Computed values

Sc₂SnO₅, (001) slab, thickness ≈ 10 Å, indices referred to the ordered cell, S substituted for the outermost O by PBEsol → CBM depth below vacuum 5.69 eV